gaseous MnCp(CO)(NH3), name: ammine(carbonyl)(cyclopentadienyl)manganese by ωB97M-V//ωB97X-D3(BJ) (remark: spin-contaminated) => Mn 3d share of the extra electron's orbital in the fragmented anion 38 %, C 2p share of the extra electron's orbital in the fragmented anion 36 %, O 2p share of the extra electron's orbital in the fragmented anion 21 %, share of the extra electron's orbital in the fragmented anion that lies outside the free atoms' occupied shells 5 %, root-mean-square radius of the extra electron's orbital in the fragmented anion 1.7 Å